Crystal	Space group	System	Theory	Remark	Result
Al2BaSi2(101)	No. 139	film thickness 12.0 Å	PBEsol	-	E_vac − EF 4.2 eV
tin disulfide	No. 166	Cr substituting for Sn (CrSn) (site 1 of 2), 1 of 12 replaced	LDA	doubtful: the run may have ended in a false, metastable or unconverged electronic or spin state	cell spin magnetic moment 0.000 μ_B; maximum atom-resolved spin moment 0.000 μ_B
AuCa2Pd	No. 123	neutral H at an interstitial site (H_i), 32-atom supercell, referenced to the pure elements	optB88-vdW	doubtful: it includes the strain energy of another functional's geometry	formation enthalpy -0.2 eV
MgSiSr(100)	No. 62	film thickness 7.7 Å	HSE06	-	conduction band minimum below the vacuum level 3.1 eV
A15 Cr3Rh	No. 223	Ni substituting for Cr (NiCr), 1 of 24 replaced	HSE06	doubtful: the cells may differ in a second way, such as a distortion that only some of them made, so their differences needn't come from the stated change	DOS near EF (about ±0.4 eV) 0.746 states/eV per atom
Cu6AsPS4Se4	Amm2	-	SOGGA	-	enthalpy of formation -0.2 eV atom⁻¹
ordered In0.8Ga0.2As	No. 87	-	r²SCAN	-	enthalpy of formation -0.1 eV atom⁻¹
AlGa7Se4Te4	No. 156	neutral vacant Ga site (VGa) (site 3 of 7), 48-atom supercell, referenced to the pure elements	r²SCAN	doubtful: it includes the strain energy of another functional's geometry	formation enthalpy 1.8 eV
As2Cu2K3Rb	No. 6	-	r²SCAN	-	a-axis lattice constant 6.177 Å; unit cell dimension b 5.908 Å; c lattice constant 6.539 Å
Cs2S4Sn2Sr	No. 12	-	LDA	-	enthalpy of formation -1.4 eV atom⁻¹
PtTa8(001)	No. 69	film thickness 13.6 Å	HSE03	-	calculated Eg 0.0 eV
Sc3PtC	Imma	neutral Pt-on-Sc antisite (15-fold site), 30-atom cell	HISS	-	DOS near EF (about ±0.4 eV) 0.428 states/eV per atom
SrMg2PtGe	I4mm	(100) surface, 4.4 Å film	SG4	doubtful	DOS near EF (about ±0.2 eV) 0.485 states/eV per atom
CaGeNi(100)	No. 129	film thickness 10.3 Å	HISS	-	calculated Eg 0.0 eV
Pd3Ta(001)	No. 11	film thickness 9.0 Å	HISS	-	DOS near EF (about ±0.2 eV) 0.538 states/eV per atom
Cu2FePt	No. 99	-	EAM (force field)	-	C44 84.74 GPa; Poisson's ratio (Voigt–Reuss–Hill average) 0.354; polycrystalline longitudinal sound velocity 3.817 km s⁻¹; polycrystalline transverse sound velocity 1.817 km s⁻¹; Debye temperature from elastic constants 264.2 K
B2Co5Ni	No. 31	C substituting for B (CB) (site 2 of 2), 1 of 8 replaced	PBEsol	-	DOS near EF (about ±0.4 eV) 1.026 states/eV per atom; spin polarisation near the Fermi level -53.50 %; cell spin magnetic moment 23.3 μ_B; maximum atom-resolved spin moment 1.226 μ_B
Br6GeRbSc(11-20)	No. 149	film thickness 14.0 Å	PBEsol	-	average nearest-neighbor distance 2.666 Å; height difference between the highest and lowest nuclei in the film 13.14 Å; smallest interatomic separation 2.440 Å
AlGa3Pd4Sr2	No. 115	neutral Pd antisite on the Ga site (PdGa) (4-fold site), 40-atom host supercell	rev-vdW-DF2	-	DOS near EF (about ±0.4 eV) 0.518 states/eV per atom
InGeO3	P-31m	(10-10) surface, 4.6 Å film	PBEsol	-	conduction band minimum below the vacuum level 4.4 eV
CrInPd6	No. 47	-	PBEsol	-	a-axis lattice constant 3.903 Å; unit cell dimension b 3.910 Å; c lattice constant 7.805 Å
ZrGeO4	I41/amd	(110) surface, 7.1 Å film	PBEsol	-	surface energy γ 1.1 J m-2
Nb2Pt	-	thin film exposing the (101) face, film thickness ~12 Å	HSE06	-	E_vac − EF 4.3 eV
CrP2	C2/m	(100) surface, 17.6 Å film	PET-OMat-S (machine-learned potential)	-	surface energy γ 1.3 J m-2